Calculated properties

Compound	Symmetry	Functional	n-type doping limit below the CBM [eV]	Fermi-level limit for hole doping, measured upward from the top of the valence band [eV]	Higher of the two doping limits, each measured into the gap from its band edge [eV]
Cu2Hg3S4	C2/c	the study of doping limits (r2SCAN+rVV10, against HSE06's band edges)	0.14	0.01	0.14